Calculations on CaTiF6 (Fm-3m) with hybrid DFT (HSE06) yield a computed E_gap of 7.07 eV. With optPBE-vdW, we obtain for cubic CoGe ((111) in-plane biaxial strain of -0.75%) a strain energy of 1.274 meV atom⁻¹ and an average of the two in-plane principal stresses (tension taken as positive) of -2.106 GPa.